Calculated properties

WC run on RhCu2Al in I4/mmm, No. 139 finished: formation energy from the elements = -0.33 eV atom⁻¹
PET-OMAD-S (machine-learned potential) run on SrLu2Se4 in Fd-3m, No. 227 finished: formation energy from the elements = -1.66 eV atom⁻¹
r2SCAN run on SrPbCu2Sb2 in P-3m1, No. 164 finished: formation energy from the elements = -0.39 eV atom⁻¹
vdW-DF2 run on Ga2B2As3Sb in R3m, No. 160 finished: formation energy from the elements = 0.10 eV atom⁻¹
vdW-DF3-opt2 run on Zr4InGeN2 in P-6m2, No. 187 finished: formation energy from the elements = -1.27 eV atom⁻¹
rMS-RPBEl run on Hf2Pt3Al in R-3m, No. 166 finished: formation energy from the elements = -1.04 eV atom⁻¹
rVV10 run on HfPt3S6Se2 in P3m1 finished: formation energy from the elements = -0.73 eV atom⁻¹
r2SCAN run on MgIn2S4 in P-42m, No. 111 finished: formation energy from the elements = -1.02 eV atom⁻¹
r2SCAN+D3(BJ)-ATM run on Zr2Pd2LiAg in Amm2, No. 38 finished: formation energy from the elements = -0.41 eV atom⁻¹
HSE06 run on MoPtS2Te2 in P3m1, No. 156 (remark: doubtful: it includes the strain energy of another functional's geometry) finished: formation energy from the elements = -0.40 eV atom⁻¹
HSE06 run on Hf2NiSn3 in R-3m, No. 166 finished: formation energy from the elements = -0.13 eV atom⁻¹
MACE-MPA-0 (machine-learned potential) run on Sc3Ag2Zn in P4/mmm, No. 123 finished: formation energy from the elements = -0.32 eV atom⁻¹